compound & symmetry & functional & result \\
\hline
Ba-Ni-Rh-Sn compound BaNiRhSn$_{2}$ & I$\bar{4}$m2 & r2SCAN & imaginary part of the interband dielectric function at 0.5 eV 32; imaginary part of the interband dielectric function at 0.75 eV 21; imaginary part of the interband dielectric function at 1 eV 14; imaginary part of the interband dielectric function at 1.25 eV 19; imaginary part of the interband dielectric function at 1.5 eV 11; imaginary part of the interband dielectric function at 2 eV 13 \\
niobium cobalt aluminum silicide (Nb$_{3}$CoAl$_{3}$Si$_{2}$) & P$\bar{6}$2m & r2SCAN & imaginary part of the interband dielectric function at 3 eV 16; imaginary part of the interband dielectric function at 5 eV 13 \\
Ir-Pt-Zn compound Ir$_{2}$PtZn$_{4}$ & Cmmm & r2SCAN & imaginary part of the interband dielectric function at 0.5 eV 60; imaginary part of the interband dielectric function at 0.75 eV 38; imaginary part of the interband dielectric function at 1 eV 41; imaginary part of the interband dielectric function at 1.25 eV 25; imaginary part of the interband dielectric function at 1.5 eV 18; imaginary part of the interband dielectric function at 2 eV 13 \\
LaMoRuP2 & I-4m2 & r2SCAN & imaginary part of the interband dielectric function at 3 eV 11; imaginary part of the interband dielectric function at 5 eV 10 \\
Zr$_{3}$N$_{2}$S & P6$_{3}$/mmc & r2SCAN & imaginary part of the interband dielectric function at 3 eV 4.7; imaginary part of the interband dielectric function at 5 eV 4.3 \\
mercury tin selenide (HgSnSe) & Cmme & r²SCAN+rVV10 & imaginary part of the interband dielectric function at 0.5 eV 21; imaginary part of the interband dielectric function at 0.75 eV 13; imaginary part of the interband dielectric function at 1 eV 11; imaginary part of the interband dielectric function at 1.25 eV 13; imaginary part of the interband dielectric function at 1.5 eV 17; imaginary part of the interband dielectric function at 2 eV 32 \\
Mg-Zr-Nb compound MgZr$_{2}$Nb & P4/mmm & r2SCAN & imaginary part of the interband dielectric function at 0.5 eV 70; imaginary part of the interband dielectric function at 0.75 eV 46; imaginary part of the interband dielectric function at 1 eV 29; imaginary part of the interband dielectric function at 1.25 eV 29; imaginary part of the interband dielectric function at 1.5 eV 22; imaginary part of the interband dielectric function at 2 eV 18 \\
Sc-Ni compound ScNi$_{7}$ & P$\bar{6}$m2 & r2SCAN & imaginary part of the interband dielectric function at 3 eV 15; imaginary part of the interband dielectric function at 5 eV 11 \\